[hybrid DFT (HSE06)] α-quartz germanium(IV) oxide, Al_{Ge}-N_{O} pair, charge 0, spin 1, about C1 symmetry, nucleus: Ge with 3 O at 1.73 Å and 1 N at 1.88 Å, 1.88 Å from the atom with the most spin (remark: the isotropic part lacks core polarization): ⁷³Ge principal hyperfine coupling constant of smallest magnitude = 13.5 MHz, ⁷³Ge A-tensor principal component (second largest in magnitude) = 13.8 MHz, principal component of A(⁷³Ge) with the largest absolute value = 15.2 MHz